We ran DD-PBE0 on HSE06 geometries on Pd_Zr in monoclinic ZrO2 (charge -3, spin 1/2, about C1 symmetry, nucleus: O with 3 Zr at 2.12 to 2.17 Å and 1 Pd at 2.26 Å, 2.26 Å from the atom with the most spin) and found that its isotropic ¹⁷O hyperfine coupling a is -53.0 MHz, its axial ¹⁷O hyperfine coupling b (A∥ = a + 2b) is -12.2 MHz and its net spin on the atom (in its Voronoi cell) is 0.072 electrons.
We ran r2SCAN on HSE06 geometries on the Ga_Al-V_Al associate in θ-Al2O3 (charge -2, spin 1/2, on the Al site with 4 O at a mean 1.77 Å and the Al site with 4 O at a mean 1.77 Å, about C1 symmetry, nucleus: O with 4 Al at 1.80 to 2.04 Å, 2.6 Å from the atom with the most spin) (remark: in a test radical the isotropic part was over 25% off the all-electron value) and found that its isotropic ¹⁷O hyperfine coupling a is -8.98 MHz and its axial ¹⁷O hyperfine coupling b (A∥ = a + 2b) is -7.01 MHz.
We ran r2SCAN on HSE06 geometries on Sc on Hf's site next to interstitial H in monoclinic HfO2 [P21/c] (charge +1, spin 1/2, about C1 symmetry, nucleus: O with 1 H at 1.84 Å, 2 Hf at 2.05 to 2.18 Å and 1 Sc at 2.11 Å, 2.69 Å from the atom with the most spin) (remark: in a test radical the isotropic part was over 25% off the all-electron value) and found that its isotropic ¹⁷O hyperfine coupling a is -19.0 MHz and its axial ¹⁷O hyperfine coupling b (A∥ = a + 2b) is -16.0 MHz.